We ran HSE12s+SOC on the (110) surface plane of Pt3CuAl2 [P4/mmm] (film thickness 8.0 Å) and found that its work function φ is 4.94 eV. We ran rev-vdW-DF2 on a (10-10)-oriented slab of InBiO2 (thickness t ≈ 9 Å (ordered-cell indices), Au substitution at the outermost Bi sites) and found that its work function φ is 4.39 eV. We ran AM05 on neutral Sb on the Te site (site 1 of 3) in a sheet of Sb4SeTe5 (20-atom supercell) (remark: doubtful) and found that its work function φ is 4.87 eV. When the (001) surface plane of HfNi2Te3 [C2/m] (film thickness 14.2 Å) is calculated with r²SCAN, the work function φ is 4.69 eV. We ran r2SCAN+SOC on the (100) surface plane of Ba2Sr6Ca [C2/m] (film thickness 12.5 Å) and found that its work function φ is 2.47 eV. We ran HLE17 on the (11-20) surface plane of Ba2PtAl2 [R-3m] (film thickness 8.6 Å) and found that its work function φ is 2.76 eV. We ran GGA-PBEsol on the (001) surface plane of AgCuO2 [P21/c] (film thickness 7.2 Å) and found that its work function φ is 5.49 eV. We ran HSE12 on the (110) surface plane of WCr [Pm-3m] (film thickness 8.5 Å) and found that its work function φ is 4.98 eV. When the (11-20) surface plane of Co2NiCu3 [P3m1] (film thickness 7.4 Å) is calculated with HSE (remark: doubtful), the work function φ is 4.31 eV. We ran r2SCAN+SOC on the (10-10) surface plane of La3RhAg2In3 [P-62m] (film thickness 6.5 Å) and found that its work function φ is 2.54 eV. We ran r²SCAN on the (001) surface plane of Cr2Rh3 [I4/mmm] (film thickness 9.1 Å) and found that its work function φ is 4.49 eV. We ran r²SCAN on the (100) surface plane of Pt2NiZn [I4/mmm] (film thickness 7.8 Å) and found that its work function φ is 5.03 eV. We ran r2SCAN+SOC on the (010) surface plane of Zr3S [Cmcm] (film thickness 10.0 Å) and found that its work function φ is 3.86 eV. When the (10-10) surface plane of MgNi4Ga3 [R-3m] (film thickness 3.6 Å) is calculated with r2SCAN+rVV10, the work function φ is 4.00 eV. When a (110)-oriented slab of MnNi2Al3 (ca. 8 Å thick, outermost aluminum exchanged for zinc) is calculated with GGA-PBEsol, the work function φ is 4.75 eV. We ran GGA-PBEsol on the (10-11) surface plane of epsilon-Fe3Ge (film thickness 6.0 Å) and found that its work function φ is 4.34 eV. We ran r2SCAN+SOC on the (100) surface of Ti3InN [C2/m] (13.3 Å film) and found that its work function φ is 3.90 eV. We ran GGA-PBEsol on the (10-10) surface plane of LuAuIn [P-62m] (film thickness 20.0 Å) and found that its work function φ is 3.86 eV. When a (100)-oriented slab of TaCo2Ni (ca. 9 Å thick, outermost cobalt exchanged for ruthenium) is calculated with r²SCAN (remark: doubtful), the work function φ is 4.65 eV. When a (100) film of Mg2Ir3Zn6 (about 9 Å thick (on the ordered crystal's own axes), with Ca for the outermost Mg) is calculated with GGA-PBEsol, the work function φ is 3.20 eV. We ran GGA-PBEsol on the (001) surface of RhTaO4 [P2/c] (5.1 Å film) and found that its work function φ is 5.63 eV. When the (0001) surface plane of Mg6In8Ga [R-3] (film thickness 12.2 Å) is calculated with HSE, the work function φ is 3.92 eV. When the (110) surface plane of Ag8Sb [I4/mmm] (film thickness 12.3 Å) is calculated with optPBE-vdW, the work function φ is 4.52 eV. We ran v2-sregTM on the (10-10) surface plane of CaCd2 [P63/mmc] (film thickness 15.4 Å) and found that its work function φ is 3.25 eV.